A Mo atom (in Cl2MoO; bonded to O and 2 Cl, and to 3 Si and 2 Co of the surface) of reacted MoOCl4 (split into Cl2MoO (on Co and Si), Cl (on Si) and Cl (on Co and Si)) on bare CoSi2(111), ending in a Si-Co-Si trilayer (coverage 0.91 per nm²) was studied in r2SCAN+rVV10 (remark: other products may be lower), where its interatomic distance between bonded Mo and O atoms equals 1.99 Å, its shortest Mo-Cl bond distance equals 2.29 Å, its length of the longest molybdenum–chlorine bond equals 2.76 Å, its shortest adsorbate–surface Mo–Si distance equals 2.49 Å, its longest Mo–Si bond length to the surface equals 2.56 Å and its shortest adsorbate–surface Mo–Co distance equals 2.59 Å.